Tl2Sn2S3 [C2/c] was studied in r²SCAN+rVV10, where its atomic volume equals 27 Å^3/atom.
Within r²SCAN, Gd2MoO3(SeO3)3 [#2] (absolute temperature 600 K) is found to have an upper cut-off frequency enclosing 50% of the integrated spectral thermal conductivity κ(ω) of 42 1/cm and an upper cut-off frequency enclosing 90% of the integrated spectral thermal conductivity κ(ω) of 112 1/cm.
BaCdAsF [#129] was studied in r²SCAN, where its single-axis rms displacement u_rms (Ba, 0 K) equals 0.039 Å, its single-axis rms displacement u_rms (Cd, 0 K) equals 0.043 Å, its single-axis rms displacement u_rms (As, 0 K) equals 0.044 Å and its single-axis rms displacement u_rms (F, 0 K) equals 0.067 Å.
Sr(NH2)2 [#141] was studied in r²SCAN, where its shortest N–H bond length equals 1.02 Å and its shortest Sr–N bond length equals 2.62 Å.
Within r²SCAN, Hf2N2S [#164] is found to have an rms displacement of Hf along c at 298 K of 0.058 Å, a u_rms of Hf perpendicular to c at 298 K of 0.056 Å, an rms displacement of N along c at 298 K of 0.064 Å, a u_rms of N perpendicular to c at 298 K of 0.066 Å, an rms displacement of S along c at 298 K of 0.069 Å and a u_rms of S perpendicular to c at 298 K of 0.078 Å.
Within r²SCAN+rVV10, CrW3S8 [#187] (absolute temperature 600 K) is found to have a 100 × F_cubic/F_harmonic at classical thermal displacements of 17, a percentage contribution of four-phonon processes to the scattering of heat-carrying phonons of 9 and a percentage contribution of tunneling to thermal conductivity of 0.00.
Ba2ZnSe3 [#62] (absolute temperature 300 K) was studied in r²SCAN+rVV10, where its phonon thermal conductivity (κ_ph) equals 1.5 W m⁻¹ K⁻¹, its isotope-pure lattice thermal conductivity (LTC) equals 1.5 W m⁻¹ K⁻¹, its lattice thermal conductivity κ_L for 100 nm grains equals 1.2 W m⁻¹ K⁻¹, its lattice thermal diffusivity equals 1.1 mm²/s, its constant-volume heat capacity equals 1.37 MJ/(m³ K) and its C_v-weighted anharmonic phonon linewidth as % of frequency equals 1.7.
Sr2MnZrS5 [#36] was studied in r²SCAN and PBEsol+U, where its largest thickness-shear coupling k² equals 3.5 %, its largest thin-film piezoelectric coefficient e_31,f equals 0.36 C/m² and its maximum harvesting FOM (e_31,f)²/(ε_0ε_r) equals 0.8 GPa.